Computed values

We ran r²SCAN on Y at the Σ13 (320) symmetric tilt grain boundary about [001] in fcc Cu (solute coverage of one atom per 0.69 nm²) (remark: this method missed its lab check) and found that its segregation energy from a substitutional site in bulk Cu (negative if bound) (most stable site) is -1.82 eV.